Simulation summary

crystal	case	theory	remark	result
substitutional Sb on one Al site 5.7 Å below the Al-terminated NiAl(100) surface	-	rev-vdW-DF2	-	height h of Sb above the top atoms of the bare surface -5.67 Å; Sb off-centering distance 0.06 Å; d_min(Sb–Ni) 2.55 Å; d_min(Sb–Al) 2.93 Å; Sb Bader charge -0.06 e; largest shift in a host atom's position 0.14 Å
pristine molybdenum (110) substrate	N atom (in C10H24N3W; bonded to C and W, and to Mo of the surface) of reacted W(NtBu)2(NMe2)2 (split into C10H24N3W (on Mo) and C2H6N (on Mo)), surface concentration Γ = 0.65 nm⁻²	PBEsol ΔSCF on r²SCAN+rVV10 geometries	not checked against measurements; other products may be lower	core-level N 1s binding-energy shift (relative to N bonded to C and W in gaseous W(NtBu)2(NMe2)2, after adding the adsorbate-free surface's work function) -0.01 eV
amorphous-phase HfSiO4	reaction Si-O + CH3OH → Si-OCH3 + H-O of one molecule with one Si-O bond, at one Si–O bond, 1.6 Å long, picked to give a low transition state, the attacked Si bound to 4 O and the leaving O bound to 1 Si and 1 Hf at 151° to the bond, once reacted	r²SCAN+rVV10	a learned potential made the glass; other bonds change too; the attacked bond doesn't fully break	d(Si–O) between the attacked and leaving atoms 1.75 Å; interatomic distance from the attacked Si center to the O of the reacting molecule 1.76 Å; distance between the attacking molecule's oxygen and the transferring hydrogen 2.30 Å; leaving O–transferred H separation 0.98 Å
intermediate of the gas-phase silylation Rh(MeCp)(chd) + SiH4 → Rh(SiH3)(chd) + MeCpH	singlet, whose only reacting bonds are the old Rh-C and the new Rh-Si, off the path; MeCpH: 1-methylcyclopentadiene, chd: 1,3-cyclohexadiene	ωB97X-D3(BJ)	-	entropy relative to the separated reactants at 298 K and 1 bar -152.4 J/(mol K); length of the extra rhodium-hydrogen bond connecting the two reaction partners 1.56 Å; Mayer bond order (MBO) of the additional Rh–H bond linking the reactants 0.69; total Hirshfeld charge of the reactant 1 fragment 0.20 e
hydroxylated α-Al2O3(0001) surface with 15.3 bridging OH groups per nm²	band of the antisymmetric Ru-C stretch of C bonded to O and Ru (mixed with the skeletal bend at Ru bonded to six C and O; rock of CH3 bonded to C; the lower in wavenumber of 2 such; one mode per cell) at the reacting site after the step Ru(dmbd)(CO)3 → Ru(dmbd)(CO)2* + CO (dmbd = 2,3-dimethylbutadiene), cell area 1.4 nm²	r²SCAN+rVV10	not checked against measurements; the product may have lower forms	per-cell infrared absorption intensity for light polarized normal to the surface 0.2 km/mol
fluorinated monoclinic ZrO2(-111), with 18.0 F per nm²	recoil ejection of ZrF from the surface, kick along the outward normal to the group ZrF as a whole with ligands that it shared with its neighbours, which has 3 Zr-O, 3 Zr-F and 1 F-Zr bonds to the surface and whose Zr lies 2.30 Å below the highest atom, 1.33 nm² cell at 0 K, one trajectory after a recoil of 17.5 eV, the departing fragment being the kicked atoms with any ligands that hung on them, less any that have broken away	r²SCAN molecular dynamics	may be off, as the trajectory didn't conserve energy well	sum of the atomic-sphere magnetic moments of the departing fragment at 365.72 fs 0.00 μ_B
bimolecular gas-phase insertion step SiF2 + W(CH3)6 → W(SiF2CH3)(CH3)5	-	transition-state theory with Eckart tunneling on PBE0-D3(BJ)//ωB97X-D3(BJ) (ωB97X-V for some structures)	the same calculation in ωB97M-V missed its lab check on rates; overstated, as the saddle lies below the reactants; may be far slower at low pressure	log10 rate constant (cm3 molecule-1 s-1, 100 °C, high-P limit) -14.6; log10 rate constant (cm3 molecule-1 s-1, 200 °C, high-P limit) -14.7; log10 rate constant (cm3 molecule-1 s-1, 300 °C, high-P limit) -14.7; log10 rate constant (cm3 molecule-1 s-1, 400 °C, high-P limit) -14.7
thermal ALD of Al3Ta on Al-terminated Al3Ta(110) using TaBr5 and then Al(CH3)3	doses: 10 Pa for 2 s then 100 Pa for 10 s, with 5 s purges	a mean-field microkinetic model on r²SCAN+rVV10//rev-vdW-DF2 (worse than guessing on published processes)	this model missed its lab check; saturation is unsure, as dense layers rebuild the surface; the cycles deposit an excess of the co-reactant's metal, with solid C favoured; the co-reactant alone keeps depositing its own metal; not yet steady	net per-cycle Al growth at 400 °C 66 atoms/nm²; net per-cycle Ta growth at 400 °C 0.068 atoms/nm²